Simulation summary

With HSE06 hybrid DFT, we obtain for Sr<sub>Ta</sub> (7-fold site) in orthorhombic Ta<sub>3</sub>B<sub>4</sub> (Immm) (1/15 substitution) (remark: doubtful: it includes the strain energy of another functional's geometry) a substitution energy E<sub>sub</sub> of 5.87 eV. With DFT (PBEsol), we obtain for monoclinic Ba<sub>2</sub>Mg<sub>3</sub>Pt<sub>2</sub> (C2/m) a density of states within about 0.2 eV of the Fermi energy of 0.471 states/eV per atom. With SevenNet-l3i5 (machine-learned potential), we obtain for trigonal Ti<sub>6</sub>Sn<sub>2</sub>O (P-3m1) an atomic volume of 16.2 Å^3/atom. With r2SCAN meta-GGA, we obtain for In<sub>Pb</sub> (next to 6 Te) in monoclinic Pb<sub>3</sub>Sn<sub>3</sub>SeTe<sub>5</sub> (P2/m) (1/6 substitution) an a of 7.763 Å, a b-axis lattice constant of 4.507 Å, a cell parameter along the c axis of 11.06 Å, a ⟨d⟩ from the doped site to its 6 NNs of 3.157 Å and a lattice volume change on a per-atom basis of -1.427 %. Calculations on a hexagonal CePtIn(10-10) slab (P-62m) (19.5 Å slab) with HSE06 hybrid DFT yield a density of states within about 0.2 eV of the Fermi energy of 0.656 states/eV per atom. With HSE12, we obtain for an orthorhombic cesium tetrabromogallate(100) slab (Pnma) (12.2 Å slab) (remark: doubtful: it includes the strain energy of another functional's geometry) a surface energy per unit area of 0.05 J m⁻². Calculations on Sc<sub>i</sub><sup>0</sup> in orthorhombic Sc<sub>5</sub>Sb<sub>4</sub>Bi (Immm) (30-atom host supercell, chemical potentials taken from the elemental phases) with HSE06 hybrid DFT (remark: doubtful: it includes the strain energy of another functional's geometry) yield a defect formation energy of 2.90 eV. When TiO2 (phase not stated) is measured, the band gap is 3.0 eV (bulk). With BLYP, we obtain for ramsdellite TiO2 (Pnma) a theoretical width of the largest electronic gap close to E<sub>F</sub> of 2.645 eV and a theoretical highest occupied to lowest unoccupied eigenvalue gap of 2.645 eV. Calculations on monoclinic Rb<sub>6</sub>Tl<sub>3</sub>AsP<sub>2</sub> (C2) with MACE-MPA-0+D3(BJ) (machine-learned potential) yield a polycrystalline shear modulus in the Voigt-Reuss-Hill approximation of 6.18 GPa, a modulus of elasticity (Hill average) of 16.72 GPa, a frequency of the highest optical mode at Γ in the computed cell of 218.3 cm-1, an excess enthalpy over a mechanical mixture of Amm2 Rb<sub>2</sub>TlAs and Amm2 Rb<sub>2</sub>TlP of 1.349 meV atom⁻¹, an isotropic Poisson ratio (VRH) of 0.353 and a longitudinal wave velocity of the polycrystalline aggregate of 2.392 km s⁻¹. Calculations on Cd<sub>Pt</sub> in L12 Pt<sub>3</sub>In (1/24 substitution) with DFT (PBEsol) yield a density of states within about 0.4 eV of the Fermi energy of 0.622 states/eV per atom. Calculations on Sn<sub>Ga</sub> (site 2 of 2) in monoclinic In<sub>3</sub>Ga<sub>2</sub>P<sub>4</sub>As (Cm) (1/6 substitution) with r2SCAN+SOC (remark: doubtful: it includes the strain energy of another functional's geometry) yield a substitution energy E<sub>sub</sub> of 1.48 eV. With HISS, we obtain for tetragonal ScCoPt<sub>2</sub> (P4/mmm) a density of states within about 0.4 eV of the Fermi energy of 0.253 states/eV per atom, a spin polarization near the Fermi level of -36.49 % and a maximum spin magnetic moment on a single atom of 2.424 μB. With DFT (PBEsol), we obtain for the (100) surface of RbAgO2 (Cmcm) (7.0 Å film) a theoretical energy gap of 0.46 eV. Calculations on Cd substituting for Co in Co3Si (P63/mmc) (1 in 18) with vdW-DF-cx yield a density of states within about 0.4 eV of the Fermi energy of 1.371 states/eV per atom. Calculations on Sb substituting for As (site 1 of 2) in Y8SiAs4S3 (R-3m) (1 in 8) with r2SCAN meta-GGA yield a substitution energy E<sub>sub</sub> of 1.19 eV. With DFT (PBEsol), we obtain for hexagonal SrCaPt<sub>6</sub>Ga<sub>4</sub> (P6/mmm) an atomic volume of 17.8 Å^3/atom.